a C dangling bond with three Si back bonds near the interface of SiO2 on 4H-SiC{0001} polar faces (0.8 Å into the 4H-SiC from interface 2, the C face, (000-1), of 4H-SiC against SiO2, total charge -1, reaction: C-H + H in a bond of the channel → bare C + H2) was studied in HSE06 (remark: one path at one site in one model; the bonds that change differ from those named; an end point may not be fully relaxed; the reactants have a lower arrangement; this method missed its lab check), where its energy of the initial state relative to the neutral dangling bond alone, H2 in the gas and an electron at the conduction edge of 4H-SiC equals 0.96 eV.